Formula, System, Functional, Remark, Result
bare (100)-oriented silicon surface with asymmetric dimers in a primitive (2×2) pattern, "C atom (bonded to 2 H and C, and to Si of the surface; one of 2 alike) of intact adsorbed C2H4, adsorbate coverage of 0.85 per nm²", PBEsol ΔSCF on r2SCAN+rVV10 geometries, -, "C 1s binding energy (referenced to the vacuum level of the adsorbate-free surface, calibrated to one measured line) 288.93 eV"
monoclinic HfO2, "O-site F next to Hf-site Si, most favourable atomic arrangement for each defect charge", DD-r2SCAN, not checked against measurements, relaxation volume in charge state 0 2.2 Å3
amorphous In-Ga-Zn-O (In:Ga:Zn = 1:3:2), "Ga atom (neighbours O at 1.82, 1.83 and 1.86 Å; nearest metal Ga at 3.03 Å; 1.84 Å from the defect) with the most spin in its sphere at an O vacancy (charge +1; the missing O was bonded to 3 Ga; nearest metals Ga at 1.7 Å, Ga at 1.8 Å, Ga at 1.9 Å, Zn at 3.5 Å and Zn at 3.5 Å)", HSE06 on r2SCAN geometries, not checked against measurements; a learned potential made the glass; this method's Ga and In couplings were 30 to 70% too small in two measured radicals; the isotropic part lacks core polarization; this form is never the stable one in HSE06, ⁶⁹Ga Fermi-contact hyperfine constant 1034 MHz; ⁶⁹Ga hyperfine tensor principal component with the smallest absolute value 973 MHz; ⁶⁹Ga HFC tensor principal value of intermediate magnitude 974 MHz; largest-magnitude principal value of the ⁶⁹Ga hyperfine tensor 1155 MHz
bare Ir(111), "Zr atom (bonded to 4 N, and to 2 Ir of the surface) of intact adsorbed Zr(NMe2)4, coverage 0.98 per nm²", PBEsol ΔSCF on r2SCAN+rVV10 geometries, not checked against measurements; less sure for a transition metal in a compound, "core-level Zr 3d5/2 binding-energy shift (relative to Zr bonded to 4 N in gaseous Zr(NMe2)4, after adding the adsorbate-free surface's work function) 0.54 eV"
the gas-phase dissociative ionization e⁻ + HfCl4(NH3) → HfCl3(NH3)⁺ + Cl + 2 e⁻, -, CCSD(T)//ωB97X-D3(BJ), not checked against measurements, thermochemical onset at 0 K 11.04 eV
reaction Ru(cyclo[C(CH(CH3)2)CHCHC(CH2)CHCH])(tmm)* → Ru(tmm)* + cyclo[C(CH(CH3)2)CHCHC(CH2)CHCH]* on Ru(0001), tmm: trimethylenemethane, r2SCAN+rVV10//rev-vdW-DF2, "the same calculation in rev-vdW-DF2 missed its lab check; close to its periodic image, so may depend on the cell's size; the barrier may be too low, as DFT didn't follow the whole path", reaction barrier measured from the adsorbed reactant 0.67 eV
BPSG dielectric containing three boron and two phosphorus atoms per 14 silicon atoms (represented by Si28B6P4O75), "reaction P-O + HF → P-F + H-O of one molecule with one P-O bond, activated complex at one representative 1.56 Å bond, target P linked to 4 O, leaving-group O linked to 1 P and 1 Si at 134° to that bond", r2SCAN+rVV10, the glass is a bond-switching model; the highest of 2 saddles; the H passes by way of another atom; a higher saddle may lie on the way, magnitude of the imaginary frequency with all other glass atoms fixed 787 cm⁻¹; leaving-group distance d(P–O_lg) at the attacked P 2.18 Å; P(attacked)–F(molecule) distance 1.54 Å; distance of the transferred hydrogen atom from the molecule's fluorine atom 2.68 Å; separation between the departing oxygen and the hydrogen being transferred 1.25 Å
Ir(Me-amd) adsorbed on Si-terminated IrSi(011) (axes b < a < c), "Me-amd: N,N'-dimethylacetamidinate", rev-vdW-DF2, -, net QTAIM charge on the adsorbate -1.08 e; ΔΦ_ads at an area of 1.57 nm² per adsorbate -0.95 eV; highest adsorbate normal-mode frequency (harmonic approximation) 3079 cm⁻¹
the reaction Ru(EtCp)2(g) + AlH3(N(CH3)3)(g) → RuAl(s) + 2 cyclo[C(CHCH3)CHCHCHCH](g) + N(CH3)3(g) + 5/2 H2(g), -, RPBE//rev-vdW-DF2, "this method missed its lab check, putting depositions too far uphill", "electronic energy change of the reaction, ΔE 0.60 eV; thermodynamic driving force as ΔG of reaction at 200 °C, each gas at 1 bar -2.22 eV; thermodynamic driving force as ΔG of reaction at 300 °C, each gas at 1 bar -2.73 eV; thermodynamic driving force as ΔG of reaction at 400 °C, each gas at 1 bar -3.25 eV"
bare Cu(111), "HfCl4 adsorbed on a full inhibitor layer of 1-hexyne (bound by BuCCH → C6H9* + ½ H2; 6.1 per nm²), 1.48 nm² cell", rev-vdW-DF2//r2SCAN+rVV10, not checked against measurements, molecular ΔE_ads (negative for binding) -0.28 eV
Al(C2O4)(H2O)4⁺ (aq), "octahedral, singlet, ligand bound by 2 carboxyl O; ligand, in any protonation state: oxalate", ωB97M-V/SMD//B3LYP-D4 with no outer waters, -, E(HOMO) -10.187 eV; LUMO energy (may be a diffuse state) 0.379 eV; ΔE_solv (continuum model) -599.4 kJ/mol; dipole moment in the center-of-mass frame 30.19 D
asymmetric 33.6° grain boundary (-2 -13 5)/(-3 -3 2) (Σ33) in CsCl-type NiAl, -, r2SCAN, not checked against measurements, grain boundary energy per unit area 1.29 J/m²
bulk wz-Zn0.67Mg0.33O, "ordered alloy with zigzag chains of the rarer cation, stress-free", r2SCAN+rVV10, not checked against measurements, spontaneous polarization normal to (0001) (counted from the layered hexagonal structure) 82.8 μC/cm²
"rs-MgO (16-f.u. supercell, 1 Mg replaced with Be)", "epitaxial (111) film at -1% misfit strain, monoclinic Cm", PBEsol, not checked against measurements, strain energy with respect to the stress-free structure 2.8 meV per formula unit; average in-plane stress (tensile positive) -3.0 GPa
"vacancy-compensated Mg-doped Hf0.5Zr0.5O2 (monoclinic, P21/c) with 3.12% Mg on cation sites and 1.56% vacancies on O sites", "0% biaxial strain relative to the polar phase's (111) plane, lowest-energy orientation for this phase, one Zr16Hf15MgO63 SQS cell", r2SCAN, not checked against measurements; the monoclinic phase is strongly distorted, "smallest of the three pseudocubic lattice parameters 5.082 Å; pseudocubic lattice parameter bpc, with apc ≤ bpc ≤ cpc 5.188 Å; longest edge of the pseudocubic cell 5.408 Å"
gaseous Ru(cod)(CO), "name: carbonyl(1,5-cyclooctadiene)ruthenium", binary-encounter-Bethe (BEB) theory on Hartree-Fock orbitals with an ωB97M-V threshold, not checked against measurements; Hartree-Fock's electronic state may differ from DFT's, maximum total electron ionization cross section σ_max 28.5 Å²; peak position of the electron-impact ionization cross section 76 eV